First-principles data

According to DFT (r2SCAN), Ga₆Rh₄La (P6̄m2) has an orbital-resolved DOS at E_F for La 5d (eV⁻¹ per La atom) of 0.40, an orbital-resolved DOS at E_F for La 4f (eV⁻¹ per La atom) of 0.076, an orbital-resolved DOS at E_F for Rh 4d (eV⁻¹ per Rh atom) of 0.41, an orbital-resolved DOS at E_F for Ga 4s (eV⁻¹ per Ga atom) of 0.054 and an orbital-resolved DOS at E_F for Ga 4p (eV⁻¹ per Ga atom) of 0.27. At the DFT (r2SCAN) level, Pt₃Co (Pmmm) shows a N(E_F) with SOC of 0.91 per eV per atom and a cohesive energy with SOC of 5.09 eV/atom. At the r²SCAN+U level, Pu₃MgK₂O₁₂ (P1̄) shows a ΔE_f of -2.42 eV/atom. According to DFT (r2SCAN), KPuO₅As (C2/c) has a net magnetization of 0.50 Bohr magnetons per atom. At the DFT (r2SCAN) level, Ti₃Si (Pmmn) shows a ΔE_f of -0.48 eV/atom. According to DFT (r2SCAN), Cu₅Mo (P4/mmm) has a mean Mo Bader volume of 14.5 Å^3 and a mean Cu Bader volume of 11.7 Å^3. At the DFT (r2SCAN) level, gamma′-vanadia shows a m_h* (∥ b) of 1.6 m_e, a hole effective mass along c of 3.5 m_e and a hole eff. mass (a direction) of 4.3 m_e. At the DFT (r2SCAN) level, NiMnCaAs₂ (I4̄m2) shows an imaginary part of the dielectric constant due to interband transitions at 0.5 eV of 42, an imaginary part of the dielectric constant due to interband transitions at 0.75 eV of 25, an imaginary part of the dielectric constant due to interband transitions at 1 eV of 18, an imaginary part of the dielectric constant due to interband transitions at 1.25 eV of 15, an imaginary part of the dielectric constant due to interband transitions at 1.5 eV of 12 and an imaginary part of the dielectric constant due to interband transitions at 2 eV of 11.